First-principles data

Formula; Space group; Case; Functional; Remark; Effective mass of electrons [mₑ]
CaMgTi4O10; #38; under uniaxial strain of +1% in the [001] direction, other dimensions fixed; r²SCAN; doubtful; 1.37
Cu6PNbS8; #115; -; GGA-PBEsol; -; 1.80